{"formula": "α-cristobalite SiO2(101) with 4.9 single silanols per nm²", "case": "band of the Si-O stretch of O bonded to Hf and Si (mixed with the Hf-O stretch of O bonded to Hf and Si; one mode per cell) at the reacting site after the step O-H* + HfCp2Cl2 → O-Hf(C5H5)2Cl* + HCl, 1.6 nm² cell", "xc": "r2SCAN+rVV10", "remark": "the product may have lower forms", "⟨d⟩ of the stretching bonds [Å]": 1.603, "axial component of the bond's Cartesian interatomic force constant [eV/Å²]": 26.4, "relative contribution of the named vibration to the band [%]": 71}